crystal; case; theory; remark; result
an O vacancy holding one H in amorphous InGaZnO4; mean over 4 sites with 3 In + 1 Zn around the site, Fermi level at the conduction band minimum, against ½O2 and ½H2; HSE06; "a learned potential made the glass; not checked against measurements"; formation energy (charge +1) 3.39 eV
CoH(PF2)(PF3)(ads) on CoAl(110) with Al/Co termination; -; rev-vdW-DF2; this method missed its lab check; formation energy (against Co(s), HF(g), PH3(g) and H2(g)) -5.34 eV
AlH(CH3) adsorbed on Al-terminated θ-CuAl2(001) precovered with 2.2 hfac per nm²; 1.83 nm² cell, hfac: hexafluoroacetylacetonate; rev-vdW-DF2; "this method missed its lab check on clean surfaces; the layer rearranges into a lower form than its reference; the search may have missed a lower arrangement of the layer"; formation energy (against Al(s) and CH4(g)) -0.20 eV
Ru(cyclo[C(CH2CH3)CCHCHCH])(dmpd) adsorbed on Ru(10-15); dmpd: 2,4-dimethylpentadienyl; optB88-vdW//rev-vdW-DF2; the same calculation in rev-vdW-DF2 missed its lab check; formation energy (against Ru(s), CH4(g) and H2(g)) 9.17 eV
surface-bound CH3CH on silicon-terminated tetragonal MoSi2(112); -; optB88-vdW//rev-vdW-DF2; the same calculation in rev-vdW-DF2 missed its lab check; formation energy (against CH4(g) and H2(g)) 1.14 eV
CH2CH adsorbed on Mo(110); -; rev-vdW-DF2; "this method missed its lab check; some starts fell apart, so it may be short-lived"; formation energy (against CH4(g) and H2(g)) 0.79 eV
atomic Si coadsorbed with 7.9 preadsorbed CO per nm² on Rh(111); 1.01 nm² surface supercell; RPBE//rev-vdW-DF2; the same calculation in rev-vdW-DF2 missed its lab check on clean surfaces; "formation energy (against SiH4(g) and H2(g)) -0.29 eV; change in adsorption energy from the clean surface (positive if weaker) 0.76 eV"
atomic O adsorbed on Ir(111) precovered with 1.9 acac per nm²; 1.61 nm² cell, acac: acetylacetonate; r²SCAN+rVV10//rev-vdW-DF2; the same calculation in rev-vdW-DF2 missed its lab check on clean surfaces; formation energy (against H2O(g) and H2(g)) 0.44 eV
Ti(NH3)Cl(ads) on TiN(100) with N/Ti termination; -; rev-vdW-DF2; this method missed its lab check; formation energy (against Ti(s), HCl(g), NH3(g) and H2(g)) -1.82 eV
Ni(CH2CHCH2)Cp adsorbed on Ni/Si-terminated NiSi(010) (axes b < a < c); -; r²SCAN+rVV10//rev-vdW-DF2; the same calculation in rev-vdW-DF2 missed its lab check; "formation energy (against Ni(CH2CHCH2)Cp(g)) -2.52 eV; formation energy (against Ni(s), CH4(g) and H2(g)) 8.38 eV"
SiHF2 on the Si-terminated PtSi(011) surface (axes b < a < c); -; rev-vdW-DF2; this method missed its lab check; formation energy (against HF(g), SiH4(g) and H2(g)) -3.29 eV
substitutional N on the O site in amorphous Ga-Zn-O (Ga:Zn = 2:1); on a threefold O site with Ga neighbors at 1.87, 1.90 and 1.94 Å in the pristine host, Fermi energy at the conduction band edge, with respect to ½N2 and ½O2; DD-PBE0; "a learned potential made the glass; not checked against measurements, and a related check on crystals missed; one site in one model"; "formation energy (charge +1) 7.01 eV; formation energy (charge -1) 2.28 eV"